Computed values

hydroxylated α-cristobalite SiO₂(101) (single silanols, 4.9 OH/nm²), band of the antisymmetric C-H stretch of CH3 bonded to Al (4 modes per cell) at the reacting site after the step Hf-O-H* + AlMe3 → Hf-O-AlMe2* + CH4 (earlier: HfCl4 binds at O-H and loses Cl as HCl, then H2O replaces the grafted group's Cl with OH, releasing HCl (three times)), 1.6 nm² cell by rev-vdW-DF2 (remark: such values missed their lab check in r2SCAN+rVV10; the product may have lower forms) → harmonic freq. (intensity-weighted avg.) 2991 cm⁻¹
Si(001)-2×1 with all other surface sites capped by H, band of the symmetric Ge-H stretch of GeH3 bonded to Ge (one mode per cell) at the reacting site after the step Ge2H6(g) → Ge2H5* + H* (at the two atoms of one dimer (bare Si and bare Si)), 2.4 nm² cell by rev-vdW-DF2 (remark: the product may have lower forms) → harmonic normal-mode frequency 2045 cm⁻¹
rhombohedral LaAlO3 [R-3c], interstitial H next to interstitial H, charge 0, Ci symmetry, local vibrational mode: the 3rd highest of 5, mainly a rattling of the whole H2 molecule by HSE06 at r2SCAN's lattice → mode frequency (harmonic) 1391 cm⁻¹
clean Mo(110), band of the rock of CH2 bonded to C and Zn (one mode per cell) at the reacting site after the step ZnEt2 → ZnEt* + Et*, 1.1 nm² cell by rev-vdW-DF2 (remark: such values missed their lab check in r2SCAN+rVV10; the product may have lower forms) → harmonic normal-mode frequency 577 cm⁻¹
clean Ru(0001), band of the C-O stretch of CO bonded to W (the higher in wavenumber of 2 such; one mode per cell) at the reacting site after the step W(CO)6 → W(CO)5* + CO*, 1.0 nm² cell by rev-vdW-DF2 (remark: such values missed their lab check in r2SCAN+rVV10; the product may have lower forms) → harmonic normal-mode frequency 2047 cm⁻¹
clean β-Si₃N₄(0001) surface, band of the rock of CH3 bonded to N (mixed with the antisymmetric deformation of CH3 bonded to N; the highest in wavenumber of 3 such; one mode per cell) at the reacting site after the step SiMe3(NMe2) → SiMe3* + NMe2*, 1.5 nm² cell by PBEsol (remark: such values missed their lab check in r2SCAN+rVV10; the product may have lower forms) → harmonic normal-mode frequency 1271 cm⁻¹
amorphous InGaZnO4 with 6.9 OH per nm², band of the Si-Cl stretch of Cl bonded to Si (the lower in wavenumber of 2 such; one mode per cell) at the reacting site after the step O-Si(SiCl3)Cl2* + H2O → O-Si(SiCl3)Cl(OH)* + HCl (earlier: Si2Cl6 binds at O-H and loses Cl as HCl; SiCl3 = trichlorosilyl), 1.2 nm² cell by rev-vdW-DF2 (remark: such values missed their lab check in r2SCAN+rVV10; one small patch, and a learned potential made the glass; the product may have lower forms) → harmonic normal-mode frequency 427 cm⁻¹